PET-OMat-S (machine-learned potential) gives monoclinic MnZnS2 (space group Cm, #8) (biaxially strained by -2% in the (010) plane) a strain energy per atom of 5.590 meV/atom and a mean in-plane normal stress in the tension-positive convention of -2.133 GPa.
SevenNet-0 (machine-learned potential) gives tetragonal Fe6PtNi (space group P4/mmm, #123) (uniaxial strain ε = -0.5% along [100]) a strain energy per atom of 0.124 meV/atom and a stress along the uniaxial loading direction (positive for tension) of -0.634 GPa.
r²SCAN+D3(BJ) gives trigonal ordered Ti0.5Zr0.5S2 (space group P-3m1, #164) (+2.4% (0001) biaxial strain, out-of-plane dimension fixed) a strain energy per atom of 12.12 meV/atom and a mean in-plane normal stress in the tension-positive convention of 3.862 GPa.
PET-OMAD-S (machine-learned potential) predicts that a two-dimensional (2D) nanosheet of NbS2 (niobium disulfide) (biaxial strain ε∥ = -3%) has a strain energy per atom of 17.99 meV/atom and an avg. in-plane σ2D (tension > 0) of -3.338 N/m.
r2SCAN predicts that rhombohedral FeVO3 (space group R3c, #161) (biaxially strained by +3% in the (0001) plane) (remark: doubtful) has a strain energy per atom of 19.02 meV/atom.
PBEsol gives monoclinic HfSi3O8 (space group C2/m, #12) (+0.75% [010]/[100] shear strain) a strain energy per atom of 0.285 meV/atom and a shearing stress of 1.372 GPa.
PET-OMat-S (machine-learned potential) gives TiNbCo4 (space group Pmma) (+1.6% biaxial strain in the (010) plane) a strain energy per atom of 7.027 meV/atom and a mean in-plane normal stress in the tension-positive convention of 5.367 GPa.
PBEsol predicts that rhombohedral ordered InP0.75As0.25 (space group R3m, #160) (+3.38% [1-100]/[0001] shear strain) has a strain energy per atom of 2.555 meV/atom and a shearing stress of 0.933 GPa.
Stillinger-Weber (force field) gives a sheet of W2MoS6 (+1.6% uniaxial strain in its plane, at right angles to a shortest lattice vector) a strain energy per atom of 2.525 meV/atom and a uniaxial stress (tension positive) of 1.779 N/m.
PET-OMat-S (machine-learned potential) gives orthorhombic Mn3O4 (manganese(II,III) oxide) (space group Fdd2, #43) (uniaxial strain ε = -1.6% along [001]) (remark: doubtful) a strain energy per atom of 0.705 meV/atom and a stress along the uniaxial loading direction (positive for tension) of -1.046 GPa.
PET-MAD-S 1.6 (machine-learned potential) gives rhombohedral ZrMoN2 (space group R-3m, #166) (biaxially strained by -1.5% in the (0001) plane) a strain energy per atom of 4.804 meV/atom and a mean in-plane normal stress in the tension-positive convention of -4.389 GPa.
PET-OMat-S (machine-learned potential) predicts that trigonal In3As2Sb (space group P3m1, #156) (+1.5% [11-20] uniaxial strain, lateral dimensions fixed) has a strain energy per atom of 1.511 meV/atom and a stress along the uniaxial loading direction (positive for tension) of 1.056 GPa.